Relaxed structures from a DFT study of Ge on Si's site at the threading edge (a-type) dislocation in SiC (P63mc)

They can include metastable forms and reference structures, such as a clean host or a free molecule. Learned potentials proposed many of the starting structures, and made any amorphous part.

The defect in the perfect supercell (C240GeSi239, charge -2), relaxed in r2SCAN:
480
Lattice="15.3883 -15.992 0 15.3883 15.992 0 0 0 10.0766" pbc="T T T"
Si 16.927 -13.316 0.014
Si 3.085 -0.002 0.014
Si 30.77 -0.002 0.014
C 13.851 -13.326 1.887
C 16.929 -13.32 1.897
C 12.311 -10.66 1.886
C 15.388 -10.658 1.885
C 18.468 -10.658 1.885
C 7.696 -7.996 1.886
C 10.773 -7.996 1.886
C 13.85 -7.994 1.886
C 16.928 -7.994 1.886
C 20.007 -7.994 1.886
C 6.157 -5.332 1.886
C 9.235 -5.331 1.886
C 12.312 -5.329 1.886
C 15.389 -5.329 1.886
C 18.467 -5.329 1.886
C 21.544 -5.329 1.886
C 24.622 -5.331 1.886
C 4.62 -2.667 1.885
C 7.697 -2.666 1.886
C 10.774 -2.665 1.886
C 13.851 -2.664 1.886
C 16.928 -2.664 1.886
C 20.006 -2.664 1.886
C 23.083 -2.665 1.886
C 26.16 -2.666 1.886
C 3.084 -0.002 1.897
C 6.159 0 1.885
C 9.236 0 1.886
C 12.312 0.001 1.886
C 15.389 0.001 1.886
C 18.467 0.001 1.886
C 21.544 0.001 1.886
C 24.62 0 1.886
C 27.697 0 1.885
C 4.618 2.666 1.887
C 7.696 2.666 1.886
C 10.774 2.666 1.886
C 13.851 2.666 1.886
C 16.928 2.666 1.886
C 20.006 2.666 1.886
C 23.083 2.666 1.886
C 26.161 2.666 1.886
C 6.156 5.332 1.886
C 9.234 5.331 1.886
C 12.312 5.331 1.886
C 15.389 5.331 1.886
C 18.467 5.331 1.886
C 21.544 5.331 1.886
C 24.622 5.331 1.886
C 7.695 7.997 1.886
C 10.773 7.996 1.886
C 13.851 7.996 1.886
C 16.928 7.996 1.886
C 20.006 7.996 1.886
C 12.311 10.66 1.886
C 15.389 10.661 1.886
C 18.467 10.661 1.886
C 13.849 13.325 1.885
C 16.929 13.327 1.887
C 15.384 15.99 1.897
Si 15.388 -14.214 2.521
Si 13.85 -11.549 2.516
Si 16.928 -11.542 2.517
Si 9.234 -8.885 2.517
Si 12.311 -8.884 2.516
Si 15.388 -8.882 2.516
Si 18.467 -8.882 2.516
Si 21.544 -8.884 2.516
Si 7.696 -6.22 2.516
Si 10.773 -6.219 2.516
Si 13.85 -6.218 2.516
Si 16.927 -6.218 2.516
Si 20.005 -6.218 2.516
Si 23.082 -6.219 2.516
Si 6.158 -3.556 2.516
Si 9.235 -3.555 2.516
Si 12.312 -3.554 2.516
Si 15.389 -3.553 2.516
Si 18.466 -3.553 2.516
Si 21.544 -3.554 2.516
Si 24.621 -3.554 2.516
Si 1.539 -0.89 2.52
Si 4.624 -0.892 2.517
Si 7.697 -0.889 2.516
Si 10.774 -0.889 2.516
Si 13.85 -0.888 2.516
Si 16.928 -0.888 2.516
Si 20.005 -0.888 2.516
Si 23.081 -0.889 2.516
Si 26.158 -0.889 2.516
Si 29.232 -0.892 2.517
Si 3.08 1.778 2.521
Si 6.157 1.776 2.517
Si 9.234 1.777 2.517
Si 12.312 1.777 2.517
Si 15.389 1.777 2.517
Si 18.466 1.777 2.516
Si 21.544 1.777 2.516
Si 24.621 1.777 2.516
Si 27.699 1.777 2.517
Si 4.617 4.443 2.516
Si 7.695 4.442 2.516
Si 10.772 4.442 2.516
Si 13.85 4.442 2.516
Si 16.928 4.442 2.517
Si 20.005 4.442 2.516
Si 23.083 4.442 2.516
Si 26.161 4.442 2.516
Si 9.233 7.107 2.517
Si 12.311 7.107 2.517
Si 15.389 7.107 2.517
Si 18.467 7.107 2.517
Si 21.545 7.107 2.517
Si 10.771 9.772 2.516
Si 13.849 9.772 2.516
Si 16.928 9.772 2.516
Si 20.006 9.772 2.516
Si 12.31 12.436 2.516
Si 15.388 12.438 2.517
Si 18.468 12.437 2.517
C 15.387 -14.218 4.415
C 13.848 -11.552 4.412
C 16.926 -11.542 4.407
C 9.232 -8.888 4.411
C 12.31 -8.886 4.411
C 15.386 -8.883 4.41
C 18.465 -8.883 4.41
C 21.542 -8.887 4.411
C 7.695 -6.223 4.411
C 10.771 -6.222 4.411
C 13.848 -6.22 4.411
C 16.926 -6.22 4.411
C 20.003 -6.22 4.411
C 23.08 -6.222 4.411
C 6.157 -3.559 4.411
C 9.234 -3.557 4.411
C 12.31 -3.556 4.411
C 15.387 -3.555 4.411
C 18.464 -3.555 4.411
C 21.541 -3.556 4.411
C 24.618 -3.557 4.411
C 1.538 -0.892 4.415
C 4.625 -0.897 4.407
C 7.697 -0.892 4.411
C 10.773 -0.891 4.411
C 13.849 -0.891 4.411
C 16.926 -0.891 4.411
C 20.003 -0.891 4.411
C 23.079 -0.891 4.411
C 26.155 -0.892 4.411
C 29.227 -0.896 4.407
C 3.077 1.774 4.415
C 6.155 1.774 4.412
C 9.232 1.774 4.411
C 12.31 1.774 4.411
C 15.387 1.774 4.411
C 18.465 1.774 4.411
C 21.542 1.774 4.411
C 24.619 1.774 4.411
C 27.697 1.774 4.412
C 4.615 4.44 4.412
C 7.693 4.439 4.412
C 10.771 4.439 4.412
C 13.848 4.439 4.412
C 16.926 4.439 4.412
C 20.004 4.439 4.412
C 23.081 4.439 4.412
C 26.159 4.439 4.411
C 9.231 7.104 4.411
C 12.309 7.105 4.411
C 15.387 7.105 4.412
C 18.465 7.105 4.412
C 21.543 7.104 4.411
C 10.769 9.769 4.411
C 13.848 9.769 4.412
C 16.926 9.77 4.412
C 20.004 9.769 4.412
C 12.306 12.433 4.411
C 15.386 12.435 4.412
C 18.466 12.435 4.412
Si 13.848 -13.329 5.037
Si 16.926 -13.317 5.027
Si 12.31 -10.663 5.036
Si 15.386 -10.658 5.035
Si 18.466 -10.658 5.035
Si 10.771 -7.998 5.036
Si 13.848 -7.996 5.035
Si 16.926 -7.996 5.035
Si 20.004 -7.996 5.035
Si 6.156 -5.335 5.036
Si 9.233 -5.333 5.036
Si 12.31 -5.332 5.036
Si 15.387 -5.331 5.035
Si 18.465 -5.331 5.035
Si 21.543 -5.332 5.036
Si 24.619 -5.333 5.036
Si 4.62 -2.672 5.036
Si 7.696 -2.669 5.035
Si 10.772 -2.668 5.035
Si 13.849 -2.667 5.036
Si 16.926 -2.667 5.036
Si 20.003 -2.667 5.036
Si 23.08 -2.668 5.035
Si 26.157 -2.669 5.035
Si 3.087 -0.008 5.027
Si 6.16 -0.004 5.036
Si 9.235 -0.002 5.036
Si 12.311 -0.002 5.036
Si 15.388 -0.002 5.036
Si 18.465 -0.002 5.036
Si 21.541 -0.002 5.036
Si 24.618 -0.002 5.036
Si 27.693 -0.004 5.035
Si 30.765 -0.008 5.027
Si 4.616 2.663 5.037
Si 7.694 2.662 5.036
Si 10.771 2.663 5.036
Si 13.849 2.663 5.036
Si 16.926 2.663 5.036
Si 20.004 2.663 5.036
Si 23.081 2.663 5.036
Si 26.159 2.663 5.036
Si 6.155 5.329 5.036
Si 9.232 5.328 5.036
Si 12.31 5.328 5.036
Si 15.387 5.328 5.036
Si 18.465 5.328 5.036
Si 21.543 5.328 5.036
Si 24.62 5.328 5.036
Si 7.693 7.993 5.036
Si 10.77 7.992 5.036
Si 13.848 7.993 5.036
Si 16.926 7.993 5.036
Si 20.004 7.993 5.036
Si 23.082 7.992 5.036
Si 12.308 10.657 5.036
Si 15.387 10.658 5.036
Si 18.466 10.658 5.036
Si 13.845 13.32 5.036
Si 16.926 13.323 5.037
C 13.85 -13.327 6.926
C 16.928 -13.261 6.903
C 12.311 -10.661 6.924
C 18.472 -10.65 6.924
C 15.384 -10.65 6.924
C 7.696 -7.998 6.924
C 10.773 -7.997 6.924
C 13.848 -7.992 6.924
C 16.928 -7.993 6.923
C 20.007 -7.992 6.924
C 6.159 -5.336 6.924
C 9.235 -5.333 6.924
C 12.311 -5.33 6.924
C 15.389 -5.33 6.924
C 18.467 -5.33 6.924
C 21.545 -5.33 6.924
C 24.621 -5.333 6.924
C 4.625 -2.677 6.924
C 7.699 -2.668 6.924
C 10.774 -2.666 6.924
C 13.851 -2.665 6.924
C 16.928 -2.665 6.924
C 20.005 -2.665 6.924
C 23.082 -2.666 6.924
C 26.157 -2.668 6.924
C 3.136 -0.034 6.903
C 6.17 -0.003 6.924
C 9.239 -0.001 6.924
C 12.314 -0.001 6.924
C 15.39 -0.001 6.924
C 18.466 -0.001 6.924
C 21.543 -0.001 6.924
C 24.617 -0.001 6.924
C 27.687 -0.003 6.924
C 30.721 -0.034 6.903
C 4.617 2.665 6.926
C 7.696 2.665 6.924
C 10.774 2.665 6.924
C 13.851 2.665 6.924
C 16.928 2.665 6.924
C 20.005 2.665 6.924
C 23.082 2.665 6.924
C 26.16 2.665 6.924
C 6.157 5.331 6.924
C 9.234 5.329 6.924
C 12.312 5.329 6.924
C 15.389 5.329 6.924
C 18.467 5.329 6.924
C 21.545 5.329 6.924
C 24.622 5.329 6.924
C 7.695 7.995 6.924
C 10.772 7.994 6.924
C 13.85 7.994 6.924
C 16.928 7.994 6.924
C 20.006 7.994 6.924
C 12.309 10.656 6.924
C 15.389 10.659 6.925
C 18.468 10.659 6.925
C 13.842 13.315 6.924
C 16.928 13.325 6.926
Si 12.31 -12.438 7.556
Si 15.383 -12.422 7.555
Si 18.472 -12.422 7.555
Si 10.772 -9.773 7.555
Si 13.847 -9.767 7.555
Si 16.928 -9.768 7.555
Si 20.009 -9.767 7.555
Si 9.234 -7.108 7.556
Si 12.31 -7.105 7.556
Si 15.388 -7.105 7.555
Si 18.467 -7.105 7.555
Si 21.545 -7.105 7.556
Si 4.621 -4.449 7.555
Si 7.697 -4.445 7.555
Si 10.773 -4.442 7.555
Si 13.85 -4.442 7.555
Si 16.928 -4.442 7.555
Si 20.005 -4.442 7.555
Si 23.083 -4.442 7.555
Si 26.159 -4.445 7.555
Si 3.09 -1.79 7.555
Si 6.161 -1.78 7.555
Si 9.236 -1.777 7.555
Si 12.312 -1.776 7.555
Si 15.389 -1.776 7.556
Si 18.466 -1.776 7.556
Si 21.543 -1.776 7.555
Si 24.619 -1.777 7.555
Si 27.695 -1.78 7.555
Ge 1.54 0.888 7.558
Si 4.634 0.884 7.554
Si 7.702 0.887 7.555
Si 10.775 0.888 7.555
Si 13.851 0.888 7.555
Si 16.928 0.888 7.555
Si 20.004 0.888 7.555
Si 23.08 0.888 7.555
Si 26.154 0.887 7.555
Si 29.222 0.884 7.554
Si 6.157 3.554 7.556
Si 9.235 3.554 7.556
Si 12.312 3.554 7.556
Si 15.389 3.554 7.556
Si 18.466 3.554 7.556
Si 21.544 3.554 7.556
Si 24.621 3.554 7.556
Si 7.696 6.219 7.555
Si 10.773 6.218 7.555
Si 13.85 6.218 7.555
Si 16.928 6.218 7.555
Si 20.005 6.218 7.555
Si 23.083 6.218 7.555
Si 9.233 8.884 7.556
Si 12.31 8.882 7.556
Si 15.389 8.883 7.556
Si 18.467 8.883 7.556
Si 21.546 8.882 7.556
Si 13.846 11.543 7.555
Si 16.928 11.547 7.556
Si 15.378 14.202 7.555
C 10.771 -9.771 9.45
C 13.848 -9.769 9.449
C 16.927 -9.769 9.449
C 20.006 -9.769 9.449
C 9.233 -7.106 9.45
C 12.31 -7.104 9.45
C 15.388 -7.104 9.45
C 18.466 -7.104 9.45
C 21.544 -7.104 9.45
C 4.617 -4.442 9.45
C 7.695 -4.441 9.45
C 10.772 -4.44 9.45
C 13.849 -4.439 9.45
C 16.927 -4.439 9.45
C 20.005 -4.439 9.45
C 23.082 -4.44 9.45
C 26.16 -4.441 9.45
C 6.157 -1.776 9.45
C 9.234 -1.775 9.45
C 12.311 -1.775 9.45
C 15.389 -1.774 9.45
C 18.466 -1.774 9.45
C 21.543 -1.775 9.45
C 24.62 -1.775 9.45
C 27.698 -1.776 9.45
C 7.697 0.891 9.45
C 10.773 0.891 9.45
C 13.85 0.891 9.45
C 16.927 0.891 9.45
C 20.004 0.891 9.45
C 23.081 0.891 9.45
C 26.158 0.891 9.449
C 9.234 3.556 9.45
C 12.311 3.556 9.45
C 15.389 3.556 9.45
C 18.466 3.556 9.45
C 21.543 3.556 9.45
C 24.621 3.556 9.45
C 7.695 6.222 9.45
C 10.772 6.221 9.45
C 13.85 6.221 9.45
C 16.927 6.221 9.45
C 20.005 6.221 9.45
C 23.082 6.221 9.45
C 9.233 8.886 9.45
C 12.311 8.885 9.45
C 21.544 8.885 9.45
C 13.849 11.55 9.45
C 12.31 -12.436 9.45
C 15.389 -12.435 9.45
C 18.466 -12.435 9.45
C 3.079 -1.775 9.45
C 1.539 0.891 9.52
C 4.617 0.89 9.45
C 29.237 0.89 9.45
C 6.156 3.556 9.45
C 15.388 8.886 9.45
C 18.466 8.885 9.45
C 16.927 11.551 9.451
C 15.388 14.217 9.45
Si 13.85 -13.325 10.074
Si 12.31 -10.659 10.075
Si 15.388 -10.657 10.074
Si 18.467 -10.657 10.074
Si 7.695 -7.995 10.075
Si 10.772 -7.994 10.074
Si 13.849 -7.992 10.074
Si 16.927 -7.992 10.074
Si 20.006 -7.992 10.074
Si 6.156 -5.33 10.075
Si 9.233 -5.329 10.074
Si 12.311 -5.328 10.074
Si 15.388 -5.328 10.074
Si 18.466 -5.328 10.074
Si 21.544 -5.328 10.075
Si 24.621 -5.329 10.074
Si 4.619 -2.665 10.074
Si 7.696 -2.664 10.074
Si 10.773 -2.663 10.074
Si 13.85 -2.663 10.074
Si 16.927 -2.663 10.074
Si 20.005 -2.663 10.074
Si 23.082 -2.663 10.074
Si 26.159 -2.664 10.074
Si 6.158 0.001 10.074
Si 9.235 0.002 10.075
Si 12.312 0.002 10.075
Si 15.389 0.002 10.075
Si 18.466 0.002 10.075
Si 21.543 0.002 10.075
Si 24.62 0.002 10.075
Si 27.697 0.001 10.074
Si 4.617 2.667 10.075
Si 7.695 2.667 10.075
Si 10.773 2.667 10.075
Si 13.85 2.667 10.075
Si 16.927 2.667 10.075
Si 20.005 2.667 10.075
Si 23.082 2.667 10.074
Si 26.16 2.667 10.075
Si 6.156 5.333 10.075
Si 9.233 5.332 10.075
Si 12.311 5.332 10.075
Si 15.388 5.332 10.075
Si 18.466 5.332 10.075
Si 21.544 5.332 10.075
Si 24.621 5.332 10.075
Si 7.695 7.998 10.074
Si 10.772 7.997 10.075
Si 13.85 7.997 10.075
Si 16.928 7.997 10.075
Si 20.005 7.997 10.075
Si 12.31 10.662 10.075
Si 15.388 10.662 10.075
Si 18.466 10.662 10.075
Si 13.848 13.327 10.074
Si 16.928 13.328 10.075

The defect in the perfect supercell (C240GeSi239, charge +2), relaxed in r2SCAN:
480
Lattice="15.3883 -15.992 0 15.3883 15.992 0 0 0 10.0766" pbc="T T T"
Ge 0.001 0.002 0.005
C 13.851 -13.326 1.887
C 16.928 -13.326 1.887
C 12.311 -10.66 1.886
C 15.389 -10.66 1.885
C 18.468 -10.66 1.886
C 7.695 -7.996 1.886
C 10.773 -7.995 1.886
C 13.85 -7.995 1.886
C 16.928 -7.995 1.886
C 20.006 -7.995 1.886
C 6.157 -5.332 1.886
C 9.234 -5.331 1.886
C 12.312 -5.331 1.886
C 15.389 -5.331 1.886
C 18.467 -5.331 1.886
C 21.544 -5.331 1.886
C 24.622 -5.332 1.886
C 4.619 -2.666 1.885
C 7.696 -2.666 1.886
C 10.773 -2.666 1.886
C 13.851 -2.666 1.886
C 16.928 -2.666 1.886
C 20.005 -2.666 1.886
C 23.083 -2.666 1.886
C 26.16 -2.666 1.885
C 3.08 -0.001 1.887
C 6.159 -0.001 1.886
C 9.235 -0.001 1.886
C 12.312 0 1.886
C 15.389 0 1.886
C 18.466 0 1.886
C 21.543 -0.001 1.886
C 24.62 -0.001 1.886
C 27.699 -0.001 1.887
C 4.619 2.665 1.886
C 7.696 2.665 1.886
C 10.773 2.665 1.886
C 13.851 2.665 1.886
C 16.928 2.665 1.886
C 20.005 2.665 1.886
C 23.083 2.665 1.886
C 26.16 2.665 1.886
C 6.157 5.331 1.886
C 9.234 5.33 1.886
C 12.312 5.33 1.886
C 15.389 5.33 1.886
C 18.467 5.33 1.886
C 21.544 5.33 1.886
C 24.622 5.331 1.886
C 7.695 7.996 1.886
C 10.772 7.995 1.886
C 13.85 7.995 1.886
C 16.928 7.995 1.886
C 20.006 7.995 1.886
C 12.311 10.659 1.886
C 15.389 10.66 1.886
C 18.468 10.659 1.886
C 13.85 13.326 1.887
C 16.929 13.326 1.887
C 0.001 -0.001 1.958
Si 15.389 -14.206 2.534
Si 13.85 -11.546 2.518
Si 16.929 -11.546 2.518
Si 9.234 -8.883 2.518
Si 12.311 -8.882 2.518
Si 15.389 -8.882 2.518
Si 18.467 -8.882 2.518
Si 21.545 -8.883 2.518
Si 7.696 -6.218 2.518
Si 10.773 -6.217 2.518
Si 13.851 -6.217 2.518
Si 16.928 -6.217 2.518
Si 20.006 -6.217 2.518
Si 23.083 -6.218 2.518
Si 6.158 -3.553 2.518
Si 9.235 -3.552 2.518
Si 12.312 -3.552 2.518
Si 15.389 -3.552 2.518
Si 18.466 -3.552 2.518
Si 21.544 -3.552 2.518
Si 24.621 -3.553 2.518
Si 1.547 -0.891 2.535
Si 4.62 -0.888 2.518
Si 7.697 -0.888 2.518
Si 10.774 -0.887 2.518
Si 13.851 -0.887 2.518
Si 16.928 -0.887 2.518
Si 20.005 -0.887 2.518
Si 23.082 -0.888 2.518
Si 26.159 -0.888 2.517
Si 29.232 -0.891 2.535
Si 3.08 1.779 2.519
Si 6.157 1.778 2.518
Si 9.235 1.778 2.518
Si 12.312 1.778 2.518
Si 15.389 1.778 2.518
Si 18.466 1.778 2.518
Si 21.544 1.778 2.518
Si 24.621 1.778 2.518
Si 27.699 1.779 2.519
Si 4.618 4.444 2.518
Si 7.696 4.443 2.518
Si 10.773 4.443 2.518
Si 13.851 4.443 2.518
Si 16.928 4.443 2.518
Si 20.006 4.443 2.518
Si 23.083 4.443 2.518
Si 26.16 4.444 2.518
Si 9.234 7.108 2.518
Si 12.311 7.108 2.518
Si 15.389 7.108 2.518
Si 18.467 7.108 2.518
Si 21.545 7.108 2.518
Si 10.772 9.773 2.518
Si 13.85 9.773 2.518
Si 16.929 9.773 2.518
Si 20.007 9.773 2.518
Si 12.31 12.438 2.518
Si 15.389 12.438 2.519
Si 18.469 12.438 2.518
C 15.389 -14.211 4.423
C 13.85 -11.548 4.41
C 16.929 -11.548 4.41
C 9.234 -8.885 4.411
C 12.311 -8.884 4.411
C 15.389 -8.884 4.411
C 18.467 -8.884 4.411
C 21.545 -8.885 4.411
C 7.696 -6.22 4.411
C 10.773 -6.219 4.411
C 13.851 -6.219 4.411
C 16.928 -6.219 4.411
C 20.006 -6.219 4.411
C 23.083 -6.22 4.411
C 6.158 -3.555 4.411
C 9.235 -3.555 4.411
C 12.312 -3.554 4.411
C 15.389 -3.554 4.411
C 18.467 -3.554 4.411
C 21.544 -3.555 4.411
C 24.621 -3.555 4.411
C 1.545 -0.892 4.423
C 4.621 -0.89 4.41
C 7.697 -0.89 4.411
C 10.774 -0.889 4.411
C 13.851 -0.889 4.411
C 16.928 -0.889 4.411
C 20.005 -0.889 4.411
C 23.082 -0.89 4.411
C 26.158 -0.89 4.41
C 29.234 -0.892 4.423
C 3.079 1.776 4.412
C 6.157 1.776 4.411
C 9.235 1.776 4.411
C 12.312 1.776 4.411
C 15.389 1.776 4.411
C 18.467 1.776 4.411
C 21.544 1.776 4.411
C 24.622 1.776 4.411
C 27.7 1.776 4.412
C 4.618 4.442 4.411
C 7.695 4.441 4.411
C 10.773 4.441 4.411
C 13.851 4.441 4.411
C 16.928 4.441 4.411
C 20.006 4.441 4.411
C 23.083 4.441 4.411
C 26.161 4.442 4.411
C 9.234 7.106 4.411
C 12.311 7.106 4.411
C 15.389 7.106 4.411
C 18.467 7.106 4.411
C 21.545 7.106 4.411
C 10.772 9.771 4.411
C 13.85 9.771 4.411
C 16.929 9.771 4.411
C 20.007 9.771 4.411
C 12.309 12.435 4.41
C 15.389 12.437 4.412
C 18.469 12.435 4.41
Si 13.848 -13.324 5.038
Si 16.93 -13.324 5.038
Si 12.311 -10.662 5.036
Si 15.389 -10.662 5.036
Si 18.468 -10.662 5.036
Si 7.695 -7.998 5.036
Si 10.773 -7.997 5.036
Si 13.85 -7.997 5.036
Si 16.928 -7.997 5.036
Si 20.006 -7.997 5.036
Si 6.157 -5.333 5.036
Si 9.234 -5.333 5.036
Si 12.312 -5.332 5.036
Si 15.389 -5.332 5.036
Si 18.467 -5.332 5.036
Si 21.544 -5.333 5.036
Si 24.622 -5.333 5.036
Si 4.619 -2.669 5.036
Si 7.696 -2.668 5.036
Si 10.773 -2.667 5.036
Si 13.851 -2.667 5.036
Si 16.928 -2.667 5.036
Si 20.005 -2.667 5.036
Si 23.082 -2.668 5.036
Si 26.16 -2.669 5.036
Si 0.001 -0.002 5.043
Si 3.084 -0.003 5.038
Si 6.159 -0.003 5.036
Si 9.235 -0.002 5.036
Si 12.312 -0.002 5.036
Si 15.389 -0.002 5.036
Si 18.466 -0.002 5.036
Si 21.543 -0.002 5.036
Si 24.62 -0.003 5.036
Si 27.695 -0.003 5.038
Si 4.618 2.663 5.037
Si 7.696 2.663 5.036
Si 10.773 2.663 5.036
Si 13.851 2.663 5.036
Si 16.928 2.663 5.036
Si 20.005 2.663 5.036
Si 23.083 2.663 5.036
Si 26.16 2.663 5.037
Si 6.157 5.329 5.036
Si 9.234 5.328 5.036
Si 12.312 5.328 5.036
Si 15.389 5.328 5.036
Si 18.467 5.328 5.036
Si 21.544 5.328 5.036
Si 24.622 5.329 5.036
Si 7.695 7.994 5.036
Si 10.772 7.993 5.036
Si 13.85 7.993 5.036
Si 16.928 7.993 5.036
Si 20.006 7.993 5.036
Si 12.311 10.657 5.036
Si 15.389 10.658 5.037
Si 18.468 10.657 5.036
Si 13.848 13.32 5.038
Si 16.931 13.32 5.038
C 13.848 -13.321 6.922
C 16.931 -13.321 6.922
C 12.31 -10.659 6.923
C 15.389 -10.66 6.924
C 18.468 -10.659 6.923
C 7.695 -7.996 6.924
C 10.772 -7.995 6.924
C 13.85 -7.995 6.924
C 16.928 -7.995 6.924
C 20.006 -7.995 6.924
C 6.157 -5.331 6.924
C 9.234 -5.33 6.924
C 12.312 -5.33 6.924
C 15.389 -5.33 6.924
C 18.467 -5.33 6.924
C 21.544 -5.33 6.924
C 24.622 -5.331 6.924
C 4.619 -2.666 6.924
C 7.696 -2.666 6.924
C 10.773 -2.665 6.924
C 13.851 -2.665 6.924
C 16.928 -2.665 6.924
C 20.005 -2.665 6.924
C 23.082 -2.666 6.924
C 26.16 -2.666 6.924
C 0.001 0 6.936
C 3.085 -0.001 6.922
C 6.159 0 6.923
C 9.236 0 6.924
C 12.312 0 6.924
C 15.389 0 6.924
C 18.466 0 6.924
C 21.543 0 6.924
C 24.619 0 6.923
C 27.694 -0.001 6.922
C 4.619 2.666 6.925
C 7.696 2.665 6.924
C 10.773 2.665 6.924
C 13.851 2.665 6.924
C 16.928 2.665 6.924
C 20.005 2.665 6.924
C 23.082 2.665 6.924
C 26.16 2.666 6.925
C 6.157 5.331 6.924
C 9.234 5.33 6.924
C 12.312 5.33 6.924
C 15.389 5.33 6.924
C 18.467 5.33 6.924
C 21.544 5.33 6.924
C 24.622 5.331 6.924
C 7.695 7.996 6.924
C 10.772 7.995 6.924
C 13.85 7.995 6.924
C 16.928 7.995 6.924
C 20.007 7.995 6.924
C 12.31 10.659 6.923
C 15.389 10.659 6.925
C 18.469 10.659 6.923
C 13.847 13.321 6.921
C 16.932 13.321 6.921
Si 1.551 0.893 7.548
Si 29.228 0.893 7.548
Si 15.389 14.201 7.548
Si 12.309 -12.436 7.557
Si 15.389 -12.439 7.555
Si 18.47 -12.436 7.557
Si 10.771 -9.773 7.556
Si 13.85 -9.773 7.556
Si 16.928 -9.773 7.556
Si 20.007 -9.773 7.556
Si 9.233 -7.108 7.556
Si 12.311 -7.108 7.556
Si 15.389 -7.108 7.556
Si 18.467 -7.108 7.556
Si 21.545 -7.108 7.556
Si 4.618 -4.445 7.556
Si 7.695 -4.444 7.556
Si 10.773 -4.444 7.556
Si 13.85 -4.443 7.556
Si 16.928 -4.443 7.556
Si 20.006 -4.444 7.556
Si 23.083 -4.444 7.556
Si 26.16 -4.445 7.556
Si 3.08 -1.779 7.555
Si 6.158 -1.779 7.556
Si 9.235 -1.779 7.556
Si 12.312 -1.778 7.556
Si 15.389 -1.778 7.556
Si 18.466 -1.778 7.556
Si 21.544 -1.779 7.556
Si 24.621 -1.779 7.556
Si 27.699 -1.779 7.555
Si 4.622 0.887 7.557
Si 7.698 0.887 7.556
Si 10.774 0.887 7.556
Si 13.851 0.887 7.556
Si 16.928 0.887 7.556
Si 20.005 0.887 7.556
Si 23.081 0.887 7.556
Si 26.156 0.887 7.557
Si 6.158 3.553 7.556
Si 9.235 3.552 7.556
Si 12.312 3.552 7.556
Si 15.389 3.552 7.556
Si 18.466 3.552 7.556
Si 21.544 3.552 7.556
Si 24.62 3.553 7.556
Si 7.696 6.218 7.556
Si 10.773 6.217 7.556
Si 13.85 6.216 7.556
Si 16.928 6.216 7.556
Si 20.006 6.217 7.556
Si 23.083 6.218 7.556
Si 9.234 8.882 7.556
Si 12.311 8.881 7.556
Si 15.389 8.881 7.556
Si 18.468 8.881 7.556
Si 21.545 8.882 7.556
Si 13.849 11.544 7.556
Si 16.93 11.544 7.556
C 15.389 -12.438 9.449
C 18.474 -12.428 9.45
C 10.77 -9.769 9.449
C 13.85 -9.771 9.449
C 16.929 -9.771 9.449
C 20.009 -9.769 9.449
C 9.233 -7.106 9.45
C 12.311 -7.106 9.45
C 15.389 -7.106 9.449
C 18.467 -7.106 9.45
C 21.545 -7.106 9.449
C 4.618 -4.443 9.449
C 7.696 -4.442 9.449
C 10.773 -4.442 9.45
C 13.851 -4.441 9.45
C 16.928 -4.441 9.45
C 20.006 -4.442 9.45
C 23.083 -4.442 9.449
C 26.16 -4.443 9.449
C 3.079 -1.776 9.449
C 6.158 -1.777 9.449
C 9.235 -1.777 9.449
C 12.312 -1.776 9.45
C 15.389 -1.776 9.45
C 18.466 -1.776 9.45
C 21.544 -1.776 9.449
C 24.621 -1.777 9.449
C 27.7 -1.776 9.449
C 1.595 0.92 9.43
C 7.7 0.889 9.449
C 10.775 0.889 9.449
C 13.851 0.889 9.45
C 16.928 0.889 9.45
C 20.004 0.889 9.45
C 23.078 0.889 9.449
C 29.184 0.921 9.43
C 6.16 3.556 9.45
C 9.235 3.554 9.449
C 12.312 3.554 9.449
C 15.389 3.554 9.45
C 18.466 3.554 9.45
C 21.543 3.554 9.45
C 24.619 3.556 9.45
C 7.696 6.22 9.45
C 10.773 6.218 9.449
C 13.851 6.218 9.449
C 16.928 6.218 9.45
C 20.006 6.218 9.449
C 23.082 6.22 9.45
C 9.234 8.884 9.449
C 12.31 8.881 9.449
C 15.389 8.881 9.45
C 18.469 8.88 9.449
C 21.545 8.884 9.45
C 13.846 11.539 9.45
C 16.933 11.539 9.45
C 15.389 14.151 9.43
C 12.304 -12.428 9.45
C 4.63 0.89 9.45
C 26.149 0.89 9.45
Si 13.841 -13.311 10.075
Si 16.938 -13.312 10.075
Si 12.308 -10.653 10.075
Si 15.389 -10.657 10.074
Si 18.471 -10.653 10.075
Si 7.695 -7.994 10.075
Si 10.772 -7.992 10.075
Si 13.85 -7.993 10.075
Si 16.928 -7.993 10.074
Si 20.007 -7.992 10.075
Si 6.157 -5.329 10.074
Si 9.234 -5.328 10.075
Si 12.312 -5.328 10.075
Si 15.389 -5.328 10.075
Si 18.467 -5.328 10.075
Si 21.544 -5.328 10.075
Si 24.621 -5.329 10.074
Si 4.619 -2.664 10.074
Si 7.697 -2.664 10.074
Si 10.774 -2.663 10.075
Si 13.851 -2.663 10.075
Si 16.928 -2.663 10.075
Si 20.005 -2.663 10.075
Si 23.082 -2.664 10.074
Si 26.16 -2.664 10.074
Si 3.095 0.004 10.074
Si 6.164 0.002 10.075
Si 9.237 0.002 10.075
Si 12.313 0.002 10.075
Si 15.389 0.002 10.075
Si 18.466 0.002 10.075
Si 21.542 0.002 10.075
Si 24.615 0.002 10.075
Si 27.683 0.004 10.074
Si 4.622 2.669 10.075
Si 7.697 2.667 10.075
Si 10.774 2.667 10.075
Si 13.851 2.667 10.075
Si 16.928 2.667 10.075
Si 20.005 2.667 10.075
Si 23.081 2.667 10.075
Si 26.157 2.669 10.075
Si 6.158 5.334 10.075
Si 9.234 5.332 10.075
Si 12.312 5.332 10.075
Si 15.389 5.332 10.075
Si 18.467 5.332 10.075
Si 21.544 5.332 10.075
Si 24.621 5.334 10.075
Si 7.695 7.998 10.075
Si 10.772 7.996 10.075
Si 13.85 7.996 10.075
Si 16.929 7.996 10.075
Si 20.007 7.996 10.075
Si 12.308 10.657 10.075
Si 15.389 10.659 10.075
Si 18.471 10.657 10.075
Si 13.844 13.314 10.075
Si 16.935 13.314 10.075
